{"compound": "B3N2Sb", "space_group": "P31m, trigonal", "method": "rev-vdW-DF2", "mh* (harmonic average over directions) [m₀]": 0.798, "G_VRH [GPa]": 33.23, "Young's modulus (Voigt–Reuss–Hill average) [GPa]": 77.43, "Poisson's ratio from the Hill-averaged bulk and shear moduli": 0.165}
{"compound": "In2GaP2Sb", "space_group": "Imm2, orthorhombic", "method": "DFT-LDA", "remark": "doubtful: the gap is so narrow that the bands may be inverted", "mh* (harmonic average over directions) [m₀]": 0.062}
{"compound": "La5YO9", "space_group": "P3m1, trigonal", "method": "GGA-PBE", "remark": "doubtful", "mh* (harmonic average over directions) [m₀]": 4.501}
{"compound": "KYTi2O6", "space_group": "P4/mmm, tetragonal", "system": "under 3 GPa", "method": "AM05", "mh* (harmonic average over directions) [m₀]": 1.401}
{"compound": "WMoO6", "space_group": "P4/mmm, tetragonal", "method": "GGA-PBE", "remark": "doubtful: the gap is so narrow that the bands may be inverted", "mh* (harmonic average over directions) [m₀]": 1.770}
{"compound": "Ba3Y2O5F2", "space_group": "I4/mmm", "system": "on the lattice of Ba3In2O5F2", "method": "GGA-PBEsol", "mh* (harmonic average over directions) [m₀]": 1.200}
{"compound": "PbHgS2", "space_group": "R3m", "method": "revPBE+D3(BJ)", "mh* (harmonic average over directions) [m₀]": 0.487}
{"compound": "RbMgInP2", "space_group": "P-4m2, tetragonal", "method": "GGA-PBEsol", "mh* (harmonic average over directions) [m₀]": 0.720}